Calculated properties

| Crystal | Space group | Case | Theory | Remark | Result |
|---|---|---|---|---|---|
| ordered Hf0.5Zr0.5S1.5Te0.5 | Cm | - | rVV10 | - | energy of formation -1.46 eV per atom |
| HfCuAl | P-6m2 | - | PBEsol | - | lowest optical phonon at the zone centre (negative if imaginary) 28.03 cm⁻¹ |
| ordered Ga0.25Al0.75N | Pm | - | WC | - | volume 10.8 Å³ per atom |
| BeZnGe2P2As2 | P1 | - | PBEsol | - | bulk modulus 79 GPa |
| BaSr2Pb3SeS5 | Cm | - | r2SCAN | - | volume 28.7 Å³ per atom |
| MoRhPt | I4mm | - | r2SCAN | doubtful | Drude plasma energy (along c) 4.373 eV |
| Rh3NiAl4 | P4/mmm | - | optB88-vdW | - | energy of formation -0.95 eV per atom |
| ordered Na0.25Li0.75Cl | Imm2 | - | r2SCAN | - | static permittivity 20.8 |
| InAl2GaAsBi3 | Pm | at 3 gigapascals | HSE06 | - | computed band gap 0.00 eV |
| ordered LiAgSe0.25S0.75 | Cm | - | PBEsol | doubtful | static permittivity 12.2 |
| SrMg2Sb2O8 | R-3 | - | r²SCAN+D3(BJ) | - | energy of formation -2.18 eV per atom |
| NiGe | P213 | - | r2SCAN | - | density of states within about 0.2 eV of the Fermi level 0.393 states/eV per atom |